compound & case & functional & remark & trap energy ET − EV for the +2/+1 transition, with respect to the In0.5Ga0.5As valence band [eV] \\
\hline
Si on Ga's site with added H near the interface of Al2O3 on cation-terminated In0.5Ga0.5As(001) & interface 1 (cation-terminated upper (001) face of In0.5Ga0.5As under Al2O3), 3.7 Å into In0.5Ga0.5As & TASK & one site in one model; a metastable level in HSE06; the passivant doesn't stay bonded at the defect; includes a wider rearrangement of the stack; the same calculation in HSE06 missed its lab check & 0.80 \\